Computed values

We ran HSE06 on r2SCAN geometries on an O atom (bonded to 3 In and 1 Zn; 3.29 Å from the defect) at interstitial H (charge -1; as H on metal; nearest metals In at 1.8 Å, Ga at 1.9 Å, Ga at 2.5 Å, Ga at 2.8 Å and In at 3.8 Å) in a-InGaZnO4 (cooling rate 3 K/ps) (remark: such values missed their lab check; a learned potential made the glass; usually not the lowest form at this charge; includes a lasting rearrangement of the glass) and found that its ¹⁷O quadrupolar coupling constant C_Q is -3.10 MHz.